DFT results

Q: What does r2SCAN+rVV10//rev-vdW-DF2 give for SiHI2 adsorbed at Co/Si-terminated CoSi(100) with 1.3 nm⁻² of pre-adsorbed iPr-amd (1.56 nm² cell, iPr-amd: N,N'-diisopropylacetamidinate) (remark: the same calculation in rev-vdW-DF2 missed its lab check on clean surfaces; a bond is so stretched that an adsorbate may be little more than its pieces; the slab's lower magnetic state isn't used)?
A: The formation energy relative to HI(g), SiH4(g) and H2(g) is -4.00 eV.

Q: What does RPBE//rev-vdW-DF2 give for Rh(cyclo[CH2CHCHCHCHCH])(MeCp) adsorbed on Rh(100) (remark: the same calculation in rev-vdW-DF2 missed its lab check; a bond is so stretched that an adsorbate may be little more than its pieces)?
A: The formation energy with Rh(s), CH4(g) and H2(g) as reference states is 13.37 eV.

Task: estimate the HISS result for an O vacancy near the interface of SiO2 on Si0.75Ge0.25(001) strained to Si (5.6 Å into the amorphous SiO2 from interface 1, at a site bonded to 2 Si, Fermi level at the VBM of Si0.75Ge0.25, against O2 molecules) (remark: one site in one model; not checked against measurements).
Answer: defect formation energy in charge state 0 6.40 eV

Task: estimate the HSE06 result for a Si vacancy near the interface of HfO2/SiO2 on Si0.75Ge0.25(001) pseudomorphically strained to Si (7.3 Å into the Si0.75Ge0.25 from interface 4, the lower (001) face of Si0.75Ge0.25 against SiO2, at a site bonded to 1 Ge + 3 Si, Fermi level at the VBM of Si0.75Ge0.25, against Si) (remark: one site in one model; a nearby site is lower; a lower state of another sort isn't counted; includes a wider rearrangement of the stack; not converged with the cell's size; not checked against measurements).
Answer: defect formation energy in charge state -2 4.48 eV

Q: What does HSE06 (relaxed in HSE06) give for F_i in a-In-Ga-Zn-O (In:Ga:Zn = 1:4:1) (site where it relaxes to a fluoride ion in the -1 charge state, F coordinated to two Ga (1.94, 2.19 Å) and one In (2.22 Å), Fermi level at the CBM, referenced to ½F2) (remark: a learned potential made the glass; not checked against measurements; one site in one model; includes a lasting rearrangement of the glass)?
A: The formation energy in charge state -1 is -3.13 eV.

Q: What does r2SCAN give for the Cl_O defect in a-In-Ga-Zn-O with a cation ratio of In:Ga:Zn = 5:1:6 (EF at CBM, vs. ½Cl2 and ½O2, original O-site coordination: 1 Ga (1.82 Å) + 2 In (2.13, 2.19 Å)) (remark: a learned potential made the glass; not checked against measurements; one site in one model; the ion has left its site, so it's more like an interstitial near a neutral vacancy; in a larger cell the conduction band may take its electrons; includes a lasting rearrangement of the glass)?
A: The formation energy in charge state -1 is 3.85 eV.

Q: What does rev-vdW-DF2 give for COOH* on hfac-precovered Ir(111) (1.9 hfac/nm²) (1.61 nm² cell, hfac: hexafluoroacetylacetonate) (remark: this method missed its lab check on clean surfaces)?
A: The formation energy relative to H2O(g), CH4(g) and H2(g) is 1.15 eV.

Q: What does HSE06 give for H interstitial near the amorphous La2O3/amorphous SiO2 interface (distance to interface 2 = 1.8 Å, in a-La2O3, CN(O) = 1 at q = +1, CN(La) = 3 at q = -1, EF - E_VBM(a-La2O3) = 0, μ referenced to H2 molecules) (remark: one site in one model; not checked against measurements)?
A: The defect formation energy in charge state -1 is 2.94 eV.

Task: estimate the HSE06 result for N_O defect near the interface between amorphous Al2O3 and the amorphous InGaZnO4 beneath it (1.4 Å into the amorphous Al2O3 from interface 2, at a site bonded to 3 Al, Fermi level at the VBM of amorphous InGaZnO4, against N2 molecules and O2 molecules) (remark: one site in one model; includes a wider rearrangement of the stack; not converged with the cell's size; an unsure charge correction; not checked against measurements).
Answer: defect formation energy in charge state +5 -2.83 eV and defect formation energy in charge state +4 -1.49 eV

Task: estimate the r2SCAN+rVV10//rev-vdW-DF2 result for adsorbed atomic H on Si-terminated NiSi2(111) precovered with 5.2 × 10¹⁴ Cl atoms/cm² (supercell area of 1.15 nm²) (remark: the same calculation in rev-vdW-DF2 missed its lab check on clean surfaces).
Answer: formation energy referenced to gas-phase H2 -0.31 eV and ΔE_ads relative to the clean surface (positive = weaker adsorption) 0.10 eV

Q: What does HSE06+D3(BJ) give for V_W near the a-HfO2/1L-WSe2 interface (3.2 Å into the monolayer WSe2 from interface 1, at a site bonded to 6 Se, Fermi level at the VBM of monolayer WSe2, against bcc W) (remark: one site in one model; the carrier is trapped on other atoms nearby; not converged with the cell's size; a hybrid's energy for a metal is a doubtful reference; not checked against measurements)?
A: The defect formation energy in charge state -3 is 8.19 eV.

Task: estimate the r2SCAN+rVV10//rev-vdW-DF2 result for H adatom on the Mo(321) surface with an initial B areal density of 16.2 nm⁻² (supercell area of 1.11 nm²) (remark: the same calculation in rev-vdW-DF2 missed its lab check on clean surfaces; the search may have missed a lower arrangement of the layer).
Answer: formation energy referenced to gas-phase H2 -0.72 eV and ΔE_ads relative to the clean surface (positive = weaker adsorption) 0.17 eV

Q: What does optB88-vdW//rev-vdW-DF2 give for SiH2I adsorbed on Si-terminated NbSi2(10-12) precovered with 3.9 N(CH3)2 per nm² (1.53 nm² cell) (remark: the same calculation in rev-vdW-DF2 missed its lab check on clean surfaces; the layer rearranges into a higher form than its reference, and a lower one may exist)?
A: The formation energy relative to SiH4(g), HI(g) and H2(g) is -1.25 eV.

Q: What does HISS give for V_O near the SiO2/Al0.25Ga0.75N interface on the polar faces of Al0.25Ga0.75N (a-SiO2/Al0.25Ga0.75N(000-1) N-face, interface 2, 5.8 Å into the a-SiO2, site bonded to 2 Si, EF = E_VBM(Al0.25Ga0.75N), O2 molecule reference) (remark: one site in one model; a nearby site is lower; a lower state of another sort isn't counted; not checked against measurements)?
A: The defect formation energy in charge state +1 is 4.05 eV.

Q: What does RPBE//rev-vdW-DF2 give for Al(N(CH3)2) adsorbed on Al/Rh-terminated RhAl(110) precovered with 4.0 Cl per nm² (supercell area of 1.01 nm²) (remark: the same calculation in rev-vdW-DF2 missed its lab check on clean surfaces)?
A: The ΔE_form (ref. Al(s), CH4(g), NH3(g), H2(g)) is 0.90 eV and the ΔE_ads relative to the clean surface (positive = weaker adsorption) is 0.14 eV.

Q: What does r2SCAN+rVV10//rev-vdW-DF2 give for SiH2CH3 adsorbed on Si-terminated RhSi(011) (MnP type, axes b < a < c) carrying 12.6 preadsorbed Si per nm² (supercell area of 1.58 nm²) (remark: the same calculation in rev-vdW-DF2 missed its lab check on clean surfaces; the search may have missed a lower arrangement of the layer)?
A: The formation energy relative to CH4(g), SiH4(g) and H2(g) is -0.57 eV and the ΔE_ads relative to the clean surface (positive = weaker adsorption) is 0.56 eV.